First-principles data

Ce5Sn3 in I4/mcm by r²SCAN+rVV10 => formation energy -0.73 eV per atom
MnIn8Ga7Al16O48 in C2 by r2SCAN => volume per atom 11.6 Å³ per atom
Zr3Sn4Sb2 in C2, (201) face, slab: large by RPBE => OH adsorption energy (RPBE) -1.30 eV
ScHf5Si4 in P4/m by r2SCAN => bulk modulus 141 GPa